| Formula | Space group | System | Theory | Remark | Highest-frequency Γ mode without LO–TO splitting [cm⁻¹] |
|---|---|---|---|---|---|
| rhombohedral BeNb3Ta2 | R-3m | - | HSE06 hybrid DFT | without LO-TO splitting | 605 |
| tetragonal CuSi2Ti | P4/nmm | - | PET-OMat-S (machine-learned potential) | without LO-TO splitting | 362 |
| monoclinic BS3Y | C2/m | +2.25% equibiaxial strain in (001) | r2SCAN meta-GGA | without LO-TO splitting | 659 |
| La2YTi | Pmmm | - | DFT (PBEsol) | without LO-TO splitting | 174 |
| AuCu I | - | ε_[110] = +1%, uniaxial | rVV10+SOC | without LO-TO splitting | 185 |
| Ni2In-type GaMnPt | - | - | PET-OMat-S (machine-learned potential) | without LO-TO splitting | 235 |
| rhombohedral CSi3Sn6 | R3m | - | r2SCAN meta-GGA | without LO-TO splitting | 705 |
| orthorhombic GeMg2N4Pb | Pmn21 | - | PET-OMat-S (machine-learned potential) | without LO-TO splitting | 672 |